DFT results

| Crystal | Case | Method | Remark | Result |
|---|---|---|---|---|
| the reaction HCHO* → HCO* + H* on Ir(111) precovered with 1.9 hfac per nm² | 1.61 nm² cell, hfac: hexafluoroacetylacetonate | r2SCAN+rVV10//rev-vdW-DF2 | not checked against measurements | energy of reaction with all species adsorbed separately -0.62 eV |
| elementary step RuH2(PF3)2* → RuH2(PF3)* + PF3* on RuAl(110) with mixed Al/Ru termination | - | RPBE//rev-vdW-DF2 | this method puts whole depositions too far uphill; a bond is so stretched that an adsorbate may be little more than its pieces; a ligand is bound by another atom than usual | energy of reaction with all species adsorbed separately -0.44 eV |
| the reaction AlH2(dmap)* → AlH(dmap)* + H* on Al/Cu-terminated η2-CuAl(001) (axes b < c < a) | dmap: 1-dimethylamino-2-propoxide | r2SCAN+rVV10//rev-vdW-DF2 | this method puts whole depositions too far uphill | energy of reaction with all species adsorbed separately 0.44 eV |
| reaction dmap* → CH3N(CH3)CH2C(CH3)O* + H* on Al-terminated NiAl(100) | dmap: 1-dimethylamino-2-propoxide | optB88-vdW//rev-vdW-DF2 | not checked against measurements | energy of reaction with all species adsorbed separately -0.35 eV |
| bond cleavage in HCOOH* to yield CHOH* and O* on Ru(10-15) with an acetylacetonate adlayer of 1.8 ligands nm⁻² | 1.69 nm² cell, acac: acetylacetonate | r2SCAN+rVV10//rev-vdW-DF2 | not checked against measurements | energy of reaction with all species adsorbed separately -0.71 eV |
| reaction CH2* → CH* + H* on Al-terminated D023-ZrAl3(110) | - | optB88-vdW//rev-vdW-DF2 | not checked against measurements | energy of reaction with all species adsorbed separately 0.40 eV |
| CH3CNCH3* → CH3NCCH2* + H* on the Al-terminated Ni2Al3(10-11) surface | - | rev-vdW-DF2 | not checked against measurements | energy of reaction with all species adsorbed separately -0.15 eV |
| Si(100)(2×1)-F, one F atop each dimer atom | etch step (*Si)2SiF2 + Cl(g) → (*Si)SiClF2 + *Si• (Cl• breaking the Si-Si back bond; once the site has reacted with 1 F2), 1.18 nm² surface cell | rev-vdW-DF2//r2SCAN+rVV10 | not checked against measurements; the path was followed in a higher electronic state; without the halogen atom's spin-orbit coupling | reaction energy ΔEr from the isolated reactants to the product -2.04 eV |
| beta-Si3N4 (0001) surface bearing 6.0 NH2 and 6.0 NH per nm² | etch step (*N)2Si(OH)2 + H3PO4(g) → (*N)Si(OH)2(OPO(OH)2)···*NH (H3PO4 adding across the Si-N back bond; once the site has reacted with 1 H2O; the site also has a dative bond to *NH2), 1.50 nm² surface cell | RPBE//r2SCAN+rVV10 | not checked against measurements | reaction energy ΔEr from the isolated reactants to the product 0.40 eV |
| reaction Hf(cyclo[CCHCHCHCH])(N(CH3)2)3* → Hf(N(CH3)2)3* + cyclo[CCHCHCHCH]* on Hf/N-terminated HfN(100) | - | r2SCAN+rVV10//rev-vdW-DF2 | this method puts whole depositions too far uphill; an adsorbate's ring lies on the surface, and has nearly left its metal | energy of reaction with all species adsorbed separately 0.51 eV |
| reaction N2H4* → 2 NH2* on Rh(211) precovered with 1.7 (MeCp) per nm² | surface cell area 1.78 nm² | optB88-vdW//rev-vdW-DF2 | not checked against measurements; the layer has a lower arrangement that the search missed | energy of reaction with all species adsorbed separately -2.26 eV |